When ZrSe2S (P21/m) is calculated with r2SCAN+rVV10, the magnetic moment per atom is 0.00 μB/atom.
When CaPbCu2SnTe4 (P1) is calculated with r2SCAN+rVV10, the calculated electronic band gap is 0.25 eV.